Simulation summary

Pt$_{5}$Cu$_{7}$ (C2/m, #12) by GGA-PBEsol => elastic Debye temperature 293.9 K
HfAt$_{4}$ (P$\bar{1}$, #2), V$_\text{At}^{×}$ (1-fold site), calculated in a cell of 30 atoms by rVV10 (remark: doubtful) => calculated widest gap near the Fermi level 0.838 eV